Computed values

Task: estimate the r²SCAN result for orthorhombic TiV5Sn2O2 [Amm2].
Answer: mean distance from V to its 2 nearest neighbours 2.023 Å

Q: What does PBEsol give for orthorhombic La2NiSb(010) [Pnma] (t_film = 6.7 Å)?
A: The surface energy is 1.1 J/m².

Task: estimate the r2SCAN+rVV10 result for a substitutional Ag impurity at the Te site (AgTe) (site 3 of 3) in monoclinic As2Te3 (1 of 18 replaced).
Answer: lattice constant a 14.20 Å, lattice constant b 4.041 Å, lattice constant c 10.05 Å, mean distance from the doped site to its 3 nearest neighbours 2.864 Å and change in volume per atom -2.391 %

Q: What does HSE06 give for tetragonal Rb2TiCl4Br2(100) [I4/mmm] (t_film = 3.6 Å)?
A: The ionization potential is 7.4 eV.

Task: estimate the LDA result for a substitutional Zr impurity at the Hf site (ZrHf) (site 2 of 2) in orthorhombic ordered Hf0.75Ti0.25N [Cmmm] (with 16.7% zirconium).
Answer: density of states within about 0.4 eV of the Fermi level 0.353 states/eV per atom

Task: estimate the MACE-MPA-0 (machine-learned potential) result for a substitutional P impurity at the S site (PS) (site 2 of 3) in orthorhombic ordered PbS0.875Se0.125 [Cmmm] (1 of 14 replaced).
Answer: substitution energy 1.7 eV

Q: What does HSEsol give for hexagonal TiZnGa(11-20) [P-6m2] (t_film = 8.4 Å)?
A: The density of states within about 0.2 eV of the Fermi level is 0.458 states/eV per atom.

Q: What does r²SCAN give for a substitutional Zn impurity at the Al site (ZnAl) (next to 1 As and 3 P) in orthorhombic Al6P5As [C222] (1 of 24 replaced)?
A: The lattice constant a is 5.516 Å, the lattice constant b is 16.52 Å, the lattice constant c is 5.506 Å, the mean distance from the doped site to its 4 nearest neighbours is 2.389 Å and the change in volume per atom is -0.086 %.

Task: estimate the PBEsol result for a neutral Bi vacancy (site 1 of 2) in CaBi2ZrO6 [R3] (30-atom cell, from the pure elements).
Answer: defect formation energy 5.0 eV

Task: estimate the r2SCAN+rVV10 result for a substitutional Se impurity at the S site (SeS) (site 2 of 6) in monoclinic KP2BiS6 [P2_1] (1 of 24 replaced) (remark: doubtful: it includes the strain energy of another functional's geometry).
Answer: substitution energy 0.5 eV

Q: What does AM05 give for the (100) surface of BaInGa2Ge [C2] (9.7 Å film)?
A: The work function is 3.2 eV.

Task: estimate the r²SCAN result for a substitutional Ga impurity at the Sn site (GaSn) in rhombohedral BaB2SnO6 [R-3] (1 of 4 replaced).
Answer: lattice constant a 5.028 Å, lattice constant c 17.50 Å, mean distance from the doped site to its 6 nearest neighbours 1.990 Å and change in volume per atom -1.242 %

Q: What does MACE-MPA-0 (machine-learned potential) give for monoclinic NiCu2Sn4(010) [C2/m] (t_film = 8.2 Å)?
A: The surface energy is 0.7 J/m².

Q: What does r²SCAN give for Pb substituting for Ga in TiGa2F8 [C2/m] (1 in 6)?
A: The net spin moment of the cell is 1 μB and the largest spin moment on one atom is 0.497 μB.

Task: estimate the PBEsol result for cubic MgScGa [F-43m].
Answer: energy of formation -0.3 eV per atom

Task: estimate the vdW-DF3-opt1 result for hexagonal YH3O3(0001) (t_film = 7.0 Å).
Answer: ionization potential 5.7 eV

Task: estimate the PBEsol result for a neutral Au vacancy (VAu) (site 1 of 2) in triclinic Au4In10Bi [P-1] (relative to the pure elements, supercell of 30 atoms).
Answer: defect formation energy 1.2 eV

Q: What does HSE06 give for trigonal ZrNiAuAl(11-20) [P-3m1] (t_film = 10.6 Å)?
A: The work function is 4.4 eV.

Task: estimate the PBEsol result for tetragonal Cs2SCl4Br2(101) [I4/mmm] (t_film = 11.9 Å).
Answer: ionization potential 6.1 eV

Task: estimate the PBEsol+DMFT result for TiPtAg [P2/m].
Answer: largest lasting moment of a d shell in the paramagnet 0.485 μB, largest instantaneous moment of a d shell 1.688 μB and mass enhancement of the quasiparticles 1.367

Task: estimate the PET-OMat-S (machine-learned potential) result for monoclinic CoPd2NiGe8 [C2].
Answer: bulk modulus 106 GPa

Q: What does HSE06 give for a substitutional vanadium impurity at the Zn site in hexagonal ZnTiO3 (with 25% vanadium)?
A: The lattice constant a is 5.072 Å, the lattice constant c is 13.94 Å, the mean distance from the doped site to its 6 nearest neighbours is 2.117 Å and the change in volume per atom is 0.380 %.

Task: estimate the HSE06 result for a substitutional Sb impurity at the Pb site (SbPb) (site 2 of 7) in triclinic Pb7SnSe3Te5 [P1] (1 of 14 replaced).
Answer: computed widest gap near the Fermi level 0.474 eV and computed gap between filled and empty levels 0.000 eV

Task: estimate the PET-MAD-S 1.6 (machine-learned potential) result for cubic AgTeF6 [Fm-3m].
Answer: bulk modulus 41 GPa

Q: What does PBEsol give for a neutral Ba-on-La antisite defect (BaLa) in monoclinic BaLaAuTe3 [P2_1/m] (24 atoms/cell) (remark: doubtful)?
A: The computed widest gap near the Fermi level is 0.522 eV.

Q: What does PBEsol give for hexagonal Mo3Ru5 [P-6m2]?
A: The elastic constant C33 is 584.3 GPa, the elastic constant C44 is 140.1 GPa, the Poisson's ratio (Hill average) is 0.296, the longitudinal speed of sound in a polycrystal is 6.594 km/s, the transverse speed of sound in a polycrystal is 3.548 km/s and the elastic Debye temperature is 488.6 K.

Task: estimate the SCAN+rVV10 result for triclinic MnTiVSe4 [P1].
Answer: largest spin moment on one atom 4.306 μB

Q: What does SevenNet-l3i5 (machine-learned potential) give for cubic Rh2CoAl(110) [Fm-3m] (t_film = 6.3 Å)?
A: The surface energy is 1.9 J/m².

Task: estimate the PBEsol result for monoclinic Mg2GeSi2O8 [C2/m].
Answer: energy of formation -2.5 eV per atom

Task: estimate the PET-OMAD-S (machine-learned potential) result for PtPd2Cu [Cmcm] (remark: without LO-TO splitting).
Answer: top optical phonon 224 cm⁻¹

Q: What does optB86b-vdW give for tetragonal Au2Cu2Sn [P4/mbm]?
A: The density of states within about 0.4 eV of the Fermi level is 0.275 states/eV per atom.

Q: What does HLE16 give for triclinic Rb2InBiBr4Cl2 [P1]?
A: The mean electron mass is 0.59 electron masses.